First-principles data

[r²SCAN+rVV10] monoclinic C4H10N2O10Zn in C2/c, no. 15: elastic constant (C44) = 11.6 GPa, elastic constant (C55) = 11.1 GPa, elastic constant (C66) = 9.8 GPa, elastic constant (C15) = -10.8 GPa, elastic constant (C25) = -6.7 GPa, elastic constant (C35) = -7.8 GPa
[r2SCAN] tetragonal CuMg14AlO16 in P4/mmm, no. 123: electron effective mass = 0.37 electron masses